{"formula": "SiGe", "sg": "P-6m2", "case": "+2.4% biaxial strain in the (10-10) plane, other dimensions held", "xc": "CHGNet 0.3.0 (machine-learned potential)", "lowest Γ-point phonon frequency excluding acoustic modes (imaginary reported as negative) [cm^-1]": 34.54}
{"formula": "WFe2Al", "sg": "I4/mmm, #139", "xc": "LAK", "formation energy per atom [eV per atom]": 0.0}
{"formula": "Ba2RuTiO6", "sg": "P4/mmm", "xc": "PBE", "mean density of states in a window of roughly ±0.2 eV centred on E_F [states/eV per atom]": 0.380}
{"formula": "beta-Ni3Sb", "sg": "Fm-3m", "xc": "LAK", "remark": "doubtful: it includes the strain energy of another functional's geometry", "formation energy per atom [eV per atom]": 0.0, "experiment": "Ni3Sb (δ, Pmmn): formation enthalpy = -75.3 kJ/mol"}
{"formula": "Ba2ZrSnO6", "sg": "Fm-3m, #225", "case": "1.5 GPa", "xc": "PBEsol", "average volume per atom [Å3/atom]": 14}
{"formula": "NbWO4", "sg": "Cmmm", "case": "+1% biaxial strain in the (001) plane", "xc": "PW91", "theoretical E_g [eV]": 0.0}
{"formula": "CsCNS", "sg": "Pnma, #62", "case": "(001) biaxial strain, ε = -0.5%", "xc": "PBEsol", "largest Cs–ligand distance in the first coordination shell [Å]": 3.338, "out-of-plane strain normal to (001) [%]": 0.384}
{"formula": "In5AlP6", "sg": "P-4m2", "xc": "WC", "directionally averaged hole effective mass (harmonic mean) [mₑ]": 0.171}
{"formula": "HfTi3O8", "sg": "Cm, #8", "xc": "revPBE", "theoretical minimum direct band gap [eV]": 3.078}
{"formula": "Ti3Co3GeSi2", "sg": "P-62m, #189", "case": "+2% strain applied along the [1-100] axis", "xc": "MACE-MPA-0 (machine-learned potential)", "elastic strain energy [meV per atom]": 2.497, "uniaxial normal stress (compression negative) [GPa]": 2.959}
{"formula": "Ba2TiSnO6", "sg": "P4mm, #99", "case": "+1.5% strain applied along the [110] axis", "xc": "PBEsol", "average volume per atom [Å3/atom]": 14}
{"formula": "NbMoS3Se", "case": "two-dimensional crystal, isotropic in-plane strain of -0.5%", "xc": "SevenNet-l3i5 (machine-learned potential)", "elastic strain energy [meV per atom]": 0.625, "average in-plane stress σ_2D (+ tensile, − compressive) [N/m]": -0.630}
{"formula": "titanium dioxide", "sg": "P3_121, #152", "xc": "HSEsol", "theoretical E_g [eV]": 4.8, "experiment": "TiO2 (phase not stated): band gap = 3.0 eV (298 K)"}
{"formula": "Li2Zn2InSb", "sg": "R3m, #160", "xc": "LDA", "ρ [g cm⁻³]": 5.515, "mean nearest-neighbor separation [Å]": 2.684, "lattice constant a [Å]": 4.460, "c lattice constant [Å]": 19.99, "average of the 11 shortest interatomic distances from the In site [Å]": 2.925}
{"formula": "GaAlNAs", "sg": "Pmm2, #25", "case": "-0.75% strain applied along the [100] axis", "xc": "r²SCAN", "average volume per atom [Å3/atom]": 16}
{"formula": "hexagonal manganese telluride", "case": "uniaxially strained by +1% along [1-100], zero transverse strain", "xc": "PBEsol", "magnetic moment per atom [μB per atom]": 0.0}